{"compound": "Al9WNbTa", "space_group": "Fmm2", "system": "neutral W_Al (next to 8 Al, 2 Nb and 2 Ta), 36-atom supercell", "method": "HSEsol", "density of states within about 0.4 eV of the Fermi energy [states/eV per atom]": 0.293}
{"compound": "Ni2MnSc3 (110) surface", "space_group": "P4/mmm", "system": "film 6.6 angstroms in thickness", "method": "DFT-PBEsol", "magnetization M [Bohr magnetons per atom]": 0.46}
{"compound": "GaSc2Y3N6", "space_group": "Cm", "method": "mBEEF", "calculated largest spacing between adjacent energy levels near the Fermi level [eV]": 1.275, "calculated occupied-unoccupied gap [eV]": 1.275}
{"compound": "PdPtHf4", "space_group": "P4/mmm", "method": "optB88-vdW", "density of states within about 0.4 eV of the Fermi energy [states/eV per atom]": 0.605}
{"compound": "SnTi3", "space_group": "Pm-3m", "system": "Cu_Ti, on 1 of 24 sublattice sites", "method": "DFT (r2SCAN)", "substitutional energy [eV]": 0.46}
{"compound": "U2CaSrO8", "space_group": "P2/m", "method": "hybrid DFT (HSE06)", "remark": "doubtful: it includes the strain energy of another functional's geometry", "ΔEf [eV atom⁻¹]": -3.35}
{"compound": "ordered In0.5Ga0.5N", "space_group": "Pm", "system": "Zn_In (site 2 of 3), on 1 of 6 sublattice sites", "method": "DFT (LDA)", "remark": "doubtful: it includes the strain energy of another functional's geometry", "substitutional energy [eV]": 1.01}
{"compound": "Pd3Ti2Te8Se2", "space_group": "P3m1", "system": "neutral Te_Pd (site 3 of 3), 45-site supercell, all Δμ = 0 relative to the elemental phases", "method": "MACE-MPA-0 (machine-learned potential)", "remark": "doubtful: it includes the strain energy of another functional's geometry", "ΔEf [eV]": 1.49}
{"compound": "Ir6CrTi", "space_group": "P-6m2", "system": "neutral C_i, 24-atom supercell", "method": "optPBE-vdW", "density of states within about 0.4 eV of the Fermi energy [states/eV per atom]": 0.638}
{"compound": "Ni2RhTe6 (10-10) surface", "space_group": "P-31m", "system": "film 17.5 angstroms in thickness", "method": "DFT-PBEsol", "surface energy [J/m^2]": 0.76}
{"compound": "Ga6P3As2Sb", "space_group": "Pmm2", "system": "neutral Ga vacancy (site 3 of 6), 24-atom cell", "method": "DFT (r2SCAN)", "remark": "doubtful: the moment doesn't fit the electron count, so bands are partly filled on this k-mesh", "calculated largest spacing between adjacent energy levels near the Fermi level [eV]": 0.486, "calculated occupied-unoccupied gap [eV]": 0.000}
{"compound": "ordered Mg2Si0.25Sn0.75", "space_group": "Pm-3m", "method": "r²SCAN+D3(BJ)-ATM+SOC", "ΔEf [eV atom⁻¹]": -0.23}